DFT results

Within SevenNet-l3i5 (machine-learned potential), PbY₂C (space group P6₃/mmc) (remark: without LO-TO splitting) is found to have a highest zone-center phonon of 398 cm⁻¹.

Within optB86b-vdW, SnAl₄C₂Se (space group P6̄m2) (with the lattice vectors of Sc₄SnC₂Se) is found to have a density of states within about 0.2 eV of the Fermi level of 0.203 states/eV per atom.

Within PET-OMat-S (machine-learned potential), Pt₃NiSrS₅O₃ (space group Cm) is found to have a volume of 20.6 Å³ per atom.

PbNiCl₆ (space group R3̄) was studied in revPBE0, where its theoretical band gap equals 1.90 eV.

Within sX-LDA, CuAuAs₂O₂Se₂ (space group P4̄m2) is found to have a theoretical band gap of 0.00 eV.

LaFCl₂ (space group R3m) was studied in rev-vdW-DF2 (remark: doubtful: two programs disagree under rev-vdW-DF2), where its theoretical smallest direct gap equals 4.509 eV.

Pd2AlGe (space group P21/c) was studied in HSE06, where its density of states within about 0.4 eV of the Fermi level equals 0.206 states/eV per atom.

CuScBrI3 (space group P1) was studied in rVV10, where its hole mass (harmonic mean over directions) equals 1.301 m_e.

Within r2SCAN, Ru₃NbTa (space group I4mm) is found to have a volume of 15.7 Å³ per atom.

CrCoCl₆ (space group R3̄) was studied in r2SCAN, where its magnetic moment equals 0.12 μB per atom.

NaF₂H (space group R3̄m) was studied in HSE06@PBE, where its theoretical smallest direct gap equals 9.148 eV.

Within PBEsol, PbPdHf (space group F4̄3m) is found to have a Poisson's ratio (Hill average) of 0.315, a longitudinal speed of sound in a polycrystal of 3.945 km/s, a transverse speed of sound in a polycrystal of 2.051 km/s and an elastic Debye temperature of 245.9 K.

ZnPtHfMg (space group P4₂/mmc) was studied in HSE06, where its theoretical band gap equals 0.00 eV.

Within PBEsol, K₅H₄Cl (space group R3̄m) is found to have a lowest optical phonon at the zone centre (negative if imaginary) of 46.84 cm⁻¹.

CaPb2Hf3O9 (space group Cmmm) was studied in DSH (remark: doubtful: the k-points may have missed a band edge, or a crossing of bands), where its theoretical band gap equals 4.99 eV.

Within r²SCAN+rVV10, Cr3Pd (space group Pm-3n) is found to have a volume of 12.2 Å³ per atom.